Compound; Case; Method; Remark; Transition level above valence band of amorphous HfO2 (+1/0) [eV]
an O vacancy with added 2 H near the interface of amorphous HfO2 on amorphous Al2O3; 0.1 Å into the amorphous Al2O3 from interface 1; r2SCAN; "one site in one model; a metastable level in HSE06; the same calculation in HSE06 missed its lab check"; 1.51